monoclinic C₁₀H₁₃Cl₃CoN₄ [Cc] / r2SCAN+rVV10 / mean Bader effective charge QB of Co 1.17 e / mean Bader effective charge QB of C 0.31 e / mean Bader effective charge QB of N -1.33 e / mean Bader effective charge QB of H 0.24 e / mean Bader effective charge QB of Cl -0.69 e
trigonal rubidium gadolinium yttrium oxide (Rb₂GdYO₄) [P3̄m1] / r²SCAN / mean Bader effective charge QB of Rb 0.80 e / mean Bader effective charge QB of Gd 2.07 e / mean Bader effective charge QB of Y 2.18 e / mean Bader effective charge QB of O -1.46 e
monoclinic silver palladium iridium oxide (Ag₃Pd₃IrO₈) [C2/m] / r²SCAN / mean Bader effective charge QB of Ag 0.68 e / mean Bader effective charge QB of Pd 1.11 e / mean Bader effective charge QB of Ir 1.93 e / mean Bader effective charge QB of O -0.91 e
hexagonal palladium hafnium antimonide (Pd₂HfSb) [P6₃/mmc] / r²SCAN / mean Bader effective charge QB of Pd -0.89 e / mean Bader effective charge QB of Hf 1.80 e / mean Bader effective charge QB of Sb -0.01 e
orthorhombic copper cadmium plutonium oxide (CuCdPu₂O₈) [Cmmm] / r2SCAN+U / mean Bader effective charge QB of Cu 1.30 e / mean Bader effective charge QB of Cd 1.41 e / mean Bader effective charge QB of Pu 2.71 e / mean Bader effective charge QB of O -1.02 e
hexagonal Sr-Au compound SrAu₅ [P6/mmm] / r²SCAN / mean Bader effective charge QB of Sr 1.51 e / mean Bader effective charge QB of Au -0.30 e
Zr3GaO [Cmcm] / r²SCAN / mean Bader effective charge QB of Zr 1.10 e / mean Bader effective charge QB of Ga -1.80 e / mean Bader effective charge QB of O -1.50 e
tetragonal Mn-Co-Ga-Al compound Mn₂Co₄GaAl [P4/mmm] / r²SCAN / mean Bader effective charge QB of Mn 0.49 e / mean Bader effective charge QB of Co -0.78 e / mean Bader effective charge QB of Ga 0.21 e / mean Bader effective charge QB of Al 1.94 e
monoclinic Y-Zn-Al compound Y₃ZnAl₃ [C2/m] / r²SCAN / mean Bader effective charge QB of Y 1.50 e / mean Bader effective charge QB of Zn -1.48 e / mean Bader effective charge QB of Al -1.01 e
CuP4Se3Cl [P21/c] / r2SCAN+rVV10 / mean Bader effective charge QB of Cu 0.55 e / mean Bader effective charge QB of P 0.19 e / mean Bader effective charge QB of Se -0.22 e / mean Bader effective charge QB of Cl -0.64 e
triclinic Ca4 O19 P6 [P1̄] / r²SCAN / mean Bader effective charge QB of Ca 1.68 e / mean Bader effective charge QB of P 3.88 e / mean Bader effective charge QB of O -1.58 e
tetragonal V-Cu-Zn compound VCu₅Zn₄ [P4/mmm] / r²SCAN / mean Bader effective charge QB of V 0.85 e / mean Bader effective charge QB of Cu -0.30 e / mean Bader effective charge QB of Zn 0.16 e
trigonal iron aluminum fluoride (FeAlF₆) [P3̄1c] / r2SCAN+U / mean Bader effective charge QB of Fe 2.20 e / mean Bader effective charge QB of Al 2.65 e / mean Bader effective charge QB of F -0.81 e
orthorhombic Ba-Pd-Au compound Ba₃PdAu [Amm2] / r²SCAN / mean Bader effective charge QB of Ba 1.05 e / mean Bader effective charge QB of Pd -1.64 e / mean Bader effective charge QB of Au -1.52 e
tetragonal cerium gold nitride (CeAuN) [P4/nmm] / r²SCAN / mean Bader effective charge QB of Ce 1.97 e / mean Bader effective charge QB of Au -0.56 e / mean Bader effective charge QB of N -1.42 e
tetragonal Br1 F2 K2 Na1 [P4/mmm] / r²SCAN / mean Bader effective charge QB of K 0.86 e / mean Bader effective charge QB of Na 0.89 e / mean Bader effective charge QB of Br -0.85 e / mean Bader effective charge QB of F -0.88 e
rhombohedral copper tantalum oxide (CuTaO₃) [R3̄] / r²SCAN / mean Bader effective charge QB of Cu 0.86 e / mean Bader effective charge QB of Ta 2.91 e / mean Bader effective charge QB of O -1.26 e
cubic Zr-Tc-Ru compound Zr₂TcRu [Fm3̄m] / r²SCAN / mean Bader effective charge QB of Zr 1.45 e / mean Bader effective charge QB of Tc -1.31 e / mean Bader effective charge QB of Ru -1.59 e
tetragonal Ru-Rh-Pt compound RuRh₉Pt₂ [P4/mmm] / r²SCAN / mean Bader effective charge QB of Ru 0.24 e / mean Bader effective charge QB of Rh 0.04 e / mean Bader effective charge QB of Pt -0.32 e
orthorhombic Ba4 Br3 N1 [Pmn2₁] / r2SCAN+rVV10 / mean Bader effective charge QB of Ba 1.22 e / mean Bader effective charge QB of N -1.89 e / mean Bader effective charge QB of Br -0.86 e
tetragonal barium nickel antimonide (BaNi₂Sb₂) [I4/mmm] / r²SCAN / mean Bader effective charge QB of Ba 1.27 e / mean Bader effective charge QB of Ni -0.23 e / mean Bader effective charge QB of Sb -0.41 e
tetragonal barium thallium antimonide (BaTl₂Sb) [P4mm] / r2SCAN+rVV10 / mean Bader effective charge QB of Ba 1.27 e / mean Bader effective charge QB of Tl -0.10 e / mean Bader effective charge QB of Sb -1.06 e
tetragonal zirconium iron phosphide (ZrFeP) [P4/nmm] / r²SCAN / mean Bader effective charge QB of Zr 1.39 e / mean Bader effective charge QB of Fe 0.26 e / mean Bader effective charge QB of P -1.65 e
Ir2CuGa2 [P4/mbm] / r²SCAN / mean Bader effective charge QB of Ir -0.90 e / mean Bader effective charge QB of Cu 0.28 e / mean Bader effective charge QB of Ga 0.76 e